Task: estimate the transition-state theory on RPBE//r2SCAN+rVV10 result for the etch step (*O)SiF3 + ClF3(g) → *OClF2 + SiF4(g) (ClF3 breaking the last Si-O back bond; once the site has reacted with 2 HF) on a-SiO<sub>2</sub> surface at a coverage of 4.1 F nm⁻² (Si site with initial Si-F bond lengths of 1.56, 1.57 and 1.57 Å and Si-O of 1.60 Å, cleavage of the 1.60 Å bond, 1.45 nm² surface cell) (remark: r2SCAN+rVV10 missed its lab check on barriers; a lower path may exist; one patch of a glass that a learned potential made; one site of one small amorphous model; the surface is metastable, as it has a lower form).
Answer: log10 of the rate of crossing the barrier in s⁻¹ (from the gas at 1 Torr, per free site, 25 °C) -37.8, log10 of the rate of crossing the barrier in s⁻¹ (from the gas at 1 Torr, per free site, 250 °C) -21.8, log10 of the rate of crossing the barrier in s⁻¹ (from the gas at 1 Torr, per free site, 600 °C) -13.1 and log10 of the rate constant of crossing the barrier in s⁻¹ (from the adsorbed state, 25 °C) -27.4